Formula & System & Theory & Remark & Result \\
\hline
surface reaction CHC_ads → C2_ads + H_ads on CoSi(100), Co/Si termination & - & harmonic transition-state theory on RPBE//rev-vdW-DF2 & - & log10 of the forward rate constant in s⁻¹ (200 °C) 2.6; log10 of the forward rate constant in s⁻¹ (300 °C) 4.4; log10 of the forward rate constant in s⁻¹ (400 °C) 5.7; log10 of the backward rate constant in s⁻¹ (300 °C, per site at unit coverages) 9.6 \\
reaction Ru(EtCp)(dmpd)* → Ru(CH3C(CH2)CHC(CH2)CH2)(EtCp)* + H* on Ru(10-15) & dmpd: 2,4-dimethylpentadienyl & harmonic transition-state theory on RPBE//rev-vdW-DF2 & the barrier may be far too high, as the path may not begin at the reactant's lowest pose & log10 of the forward rate constant in s⁻¹ (200 °C) 1.6; log10 of the forward rate constant in s⁻¹ (300 °C) 3.6; log10 of the forward rate constant in s⁻¹ (400 °C) 5.0; log10 of the backward rate constant in s⁻¹ (300 °C, per site at unit coverages) -2.4; log10 of the reaction probability per collision from the gas (300 °C) -0.6 \\
step in which adsorbed MoI$_{2}$ and adsorbed H react to give adsorbed MoI and adsorbed HI on Mo(111) & - & harmonic transition-state theory on RPBE//rev-vdW-DF2 & a much lower path may exist; no saddle was found on the path & log10 of the forward rate constant in s⁻¹ (200 °C, per site at unit coverages) -13.2; log10 of the forward rate constant in s⁻¹ (300 °C, per site at unit coverages) -8.0; log10 of the forward rate constant in s⁻¹ (400 °C, per site at unit coverages) -4.3; log10 of the backward rate constant in s⁻¹ (300 °C, per site at unit coverages) 12.5 \\
the reaction CH3NH2* → CH3NH* + H* on Si-terminated CoSi2(111) & - & harmonic transition-state theory on optB88-vdW//rev-vdW-DF2 & the same calculation in rev-vdW-DF2 missed its lab check on barriers & log10 of the forward rate constant in s⁻¹ (200 °C) 4.8; log10 of the forward rate constant in s⁻¹ (300 °C) 6.2; log10 of the forward rate constant in s⁻¹ (400 °C) 7.2; log10 of the backward rate constant in s⁻¹ (300 °C, per site at unit coverages) 4.1; log10 of the reaction probability per collision from the gas (300 °C) -1.0 \\
CH$_{3}$N(C)CH$_{2}$CO(ads) → CH$_{3}$N(C)CH$_{2}$(ads) + CO(ads) on Ni(111) & - & harmonic transition-state theory on optB88-vdW//rev-vdW-DF2 & the same calculation in rev-vdW-DF2 missed its lab check on barriers & log10 of the forward rate constant in s⁻¹ (200 °C) 7.8; log10 of the forward rate constant in s⁻¹ (300 °C) 8.9; log10 of the forward rate constant in s⁻¹ (400 °C) 9.7; log10 of the backward rate constant in s⁻¹ (300 °C, per site at unit coverages) 4.5 \\
reaction Ta(N(CH3)2)2(NH2)* → Ta(N(CH3)2)2* + NH2* on N-terminated ε-TaN(10-11) & - & harmonic transition-state theory on r2SCAN+rVV10//rev-vdW-DF2 & the same calculation in rev-vdW-DF2 missed its lab check on barriers & log10 of the forward rate constant in s⁻¹ (200 °C) 4.5; log10 of the forward rate constant in s⁻¹ (300 °C) 6.0; log10 of the forward rate constant in s⁻¹ (400 °C) 7.0; log10 of the backward rate constant in s⁻¹ (300 °C, per site at unit coverages) 0.7 \\
surface reaction AlClI_ads → AlCl_ads + I_ads on RhAl(110), Al/Rh termination & - & harmonic transition-state theory on rev-vdW-DF2 & this method missed its lab check on barriers; a pose with a barely broken bond is lower; DFT didn't follow the whole path & log10 of the forward rate constant in s⁻¹ (200 °C) 12.0; log10 of the forward rate constant in s⁻¹ (300 °C) 12.0; log10 of the forward rate constant in s⁻¹ (400 °C) 12.1 \\
elementary step SiI$_{3}$* + * → SiI$_{2}$* + I* on TaSi$_{2}$(10-12) with Si termination & - & harmonic transition-state theory on r2SCAN+rVV10//rev-vdW-DF2 & the same calculation in rev-vdW-DF2 missed its lab check on barriers & log10 of the forward rate constant in s⁻¹ (200 °C) 11.8; log10 of the forward rate constant in s⁻¹ (300 °C) 12.0; log10 of the forward rate constant in s⁻¹ (400 °C) 12.1 \\